Compound & Space group & Method & Result \\
\hline
LuCaS2 & P4/mmm, tetragonal & PET-MAD-S 1.6 (machine-learned potential) & polycrystalline shear modulus in the Voigt-Reuss-Hill approximation 45.45 GPa; Hill-averaged Young's modulus 115.1 GPa; elastic stiffness coefficient c11 135.1 GPa; elastic stiffness coefficient c12 83.54 GPa; elastic stiffness coefficient c13 27.19 GPa; elastic stiffness coefficient c33 191.4 GPa \\
GeSbS3 & R-3, rhombohedral & SevenNet-l3i5+D3(BJ) (machine-learned potential) & polycrystalline shear modulus in the Voigt-Reuss-Hill approximation 12.38 GPa; Hill-averaged Young's modulus 32.76 GPa; elastic stiffness coefficient c11 58.25 GPa; elastic stiffness coefficient c12 31.87 GPa; elastic stiffness coefficient c13 14.57 GPa; elastic stiffness coefficient c33 46.50 GPa \\
Hg5Se4Te & R3m, rhombohedral & Stillinger-Weber (force field) & polycrystalline shear modulus in the Voigt-Reuss-Hill approximation 17.07 GPa; Hill-averaged Young's modulus 45.85 GPa; elastic stiffness coefficient c11 72.20 GPa; elastic stiffness coefficient c12 37.07 GPa; elastic stiffness coefficient c13 35.28 GPa; elastic stiffness coefficient c33 78.02 GPa \\
Sc2InAuO6 & P-1 & PBEsol & polycrystalline shear modulus in the Voigt-Reuss-Hill approximation 70.25 GPa; Hill-averaged Young's modulus 185.6 GPa; Γ-point frequency of the computational cell's topmost phonon branch 654.2 1/cm; E_mix (ref. Sc3AuO6 and In3AuO6, both P-1) 4.292 meV atom⁻¹; Voigt-Reuss-Hill Poisson ratio ν_VRH 0.321; longitudinal sound velocity v_l (polycrystalline) 6.123 km/s \\
AgLuMg2 & F-43m, cubic & PET-OMAD-S (machine-learned potential) & polycrystalline shear modulus in the Voigt-Reuss-Hill approximation 19.74 GPa; Hill-averaged Young's modulus 52.83 GPa; elastic stiffness coefficient c11 65.82 GPa; elastic stiffness coefficient c12 48.74 GPa; elastic stiffness coefficient c44 34.22 GPa; Voigt-Reuss-Hill Poisson ratio ν_VRH 0.338 \\
Co4As3PSeS3 & R3, rhombohedral & PBE0-1/3 & polycrystalline shear modulus in the Voigt-Reuss-Hill approximation 129.3 GPa; Hill-averaged Young's modulus 297.0 GPa; elastic stiffness coefficient c11 306.7 GPa; elastic stiffness coefficient c12 50.55 GPa; elastic stiffness coefficient c13 65.51 GPa; elastic stiffness coefficient c33 289.6 GPa \\
PbSrTeO6 & P312, trigonal & PET-OMAD-S (machine-learned potential) & polycrystalline shear modulus in the Voigt-Reuss-Hill approximation 37.39 GPa; Hill-averaged Young's modulus 97.28 GPa; elastic stiffness coefficient c11 176.8 GPa; elastic stiffness coefficient c12 91.76 GPa; elastic stiffness coefficient c13 46.25 GPa; elastic stiffness coefficient c33 84.94 GPa \\
Ga5AlAs4Sb2 & Pmm2 & MACE-MPA-0 (machine-learned potential) & polycrystalline shear modulus in the Voigt-Reuss-Hill approximation 28.74 GPa; Hill-averaged Young's modulus 73.67 GPa; Voigt-Reuss-Hill Poisson ratio ν_VRH 0.282; Vickers hardness H_V from an empirical formula 4.340 GPa; longitudinal sound velocity v_l (polycrystalline) 4.355 km/s; transverse wave speed c_T in a polycrystalline solid 2.401 km/s \\